Within r2SCAN+rVV10, wurtzite-phase AlN in which 12.5% of the cations are replaced by magnesium and 12.5% by zirconium, with every second basal cation layer left undoped (Al36Mg6Zr6N48 periodic cell, no epitaxial constraint, relaxed lattice) is found to have a mean Bader charge of Al of 2.49 e, a mean Bader charge of Mg of 1.69 e, a mean Bader charge of Zr of 2.29 e and a mean Bader charge of N of -2.37 e. thermal ALD of Ru on Ru(0001) from Ru(dmpd)2, then H2 (doses: 10 Pa for 2 s then 100 Pa for 10 s, with 5 s purges, dmpd: 2,4-dimethylpentadienyl) was studied in a mean-field microkinetic model on rev-vdW-DF2 (worse than guessing on published processes) (remark: this model missed its lab check; the model has no sink for the precursor's carbon, so any that stays limits growth; no growth of Ru, with solid C favoured; that may be false, as this functional puts deposition too far uphill; not yet steady), where its net Ru growth per cycle (100 °C) equals 0.055 atoms/nm². Within RPBE on r2SCAN geometries, a Ru(Nb) center in tetragonal Nb4N3 [No. 139] (most favorable crystallographically distinct site) (remark: not checked against measurements) is found to have a solution energy (against bulk Ru and bulk Nb) of 2.24 eV. An O atom (bonded to 3 In and 1 Ga; 2.73 Å from the defect) at an O vacancy (charge +2; the missing O was bonded to 2 In and 2 Zn; nearest metals In at 2.2 Å, Zn at 2.3 Å, Zn at 2.4 Å, In at 2.5 Å and In at 3.4 Å) in amorphous indium gallium zinc oxide with an atomic ratio of In:Ga:Zn = 4:2:3 was studied in HSE06 on r2SCAN geometries (remark: such values missed their lab check; a learned potential made the glass), where its quadrupole coupling C_Q of ¹⁷O equals -3.33 MHz. Within ωB97X-D3(BJ), gaseous AlMe3(AsH3)⁻ (doublet, in loosely held pieces, anion of: (arsine)trimethylaluminium) is found to have a Hirshfeld charge on the Al atom of 0.35 e and a Hirshfeld spin population on the Al atom of 0.09. interstitial H near the a-HfO2/a-Al2O3 interface (0.3 Å inside a-Al2O3 from interface 2, coordinated by 1 O (q = +1) or 2 Hf (q = -1)) was studied in HISS (remark: one site in one model; a metastable level in HSE06; not converged with the cell's size; the same calculation in HSE06 missed its lab check), where its transition level above valence band of amorphous HfO2 (0/-1) equals 1.74 eV. An O atom (bonded to 4 In; 3.89 Å from the defect) at an O vacancy (charge 0; the missing O was bonded to 3 In and 1 Zn; nearest metals In at 1.7 Å, In at 1.9 Å, Zn at 2.2 Å, In at 2.7 Å and In at 3.5 Å) in amorphous indium gallium zinc oxide with an atomic ratio of In:Ga:Zn = 5:1:3 was studied in LAK on r2SCAN geometries (remark: such values missed their lab check; a learned potential made the glass), where its quadrupole coupling C_Q of ¹⁷O equals 0.99 MHz. one Ga atom on free-standing monolayer GaS with one S vacancy in the upper face was studied in r2SCAN+rVV10 (remark: not checked against measurements), where its barrier to pass through the sheet from where it lands (from above) equals 2.47 eV, its barrier to pass through the sheet from where it lands (from below) equals 2.20 eV and its barrier to pass through the sheet from its deepest site equals 2.71 eV. Within r2SCAN, hexagonal YMgZn [No. 189] (r2SCAN-relaxed structure) is found to have a mean Fermi velocity of 4.11 ×10⁵ m/s. Within RPBE//rev-vdW-DF2, the reaction CH2OH* → CH2* + OH* on Co/Si-terminated CoSi(100) (remark: not checked against measurements) is found to have a reaction energy (each species adsorbed separately) of -0.97 eV. The reaction NH2* + MeSH → SMe* + NH3 (MeSH = methanethiol) on amorphous Si3N4 with surface densities of 4.3 NH2 and 4.3 NH per nm² (surface cell area 1.16 nm², p = 10 Pa) was studied in transition-state theory on r2SCAN+rVV10 (remark: this method missed its lab check on sticking probabilities; its edge-sharing tetrahedra may be unusually reactive; one patch of a glass that a learned potential made; the slab has a lower form), where its log10 of the net rate per site in s⁻¹, ignoring competing reactions (150 °C) equals -7.5, its log10 of the net rate per site in s⁻¹, ignoring competing reactions (250 °C) equals -6.1, its log10 of the net rate per site in s⁻¹, ignoring competing reactions (350 °C) equals -5.1 and its log10 of the net rate per site in s⁻¹, ignoring competing reactions (450 °C) equals -4.3. Within r2SCAN, the F(O)–C(O) pair in orthorhombic HfO2 [No. 29] (most stable geometry for each charge state) (remark: not checked against measurements) is found to have a lowest principal value of the elastic dipole (positive if it expands the crystal) (charge +1, Fermi level at the valence band top) of 3.4 eV, a middle principal value of the elastic dipole (positive if it expands the crystal) (charge +1, Fermi level at the valence band top) of 10.8 eV and a highest principal value of the elastic dipole (positive if it expands the crystal) (charge +1, Fermi level at the valence band top) of 15.5 eV.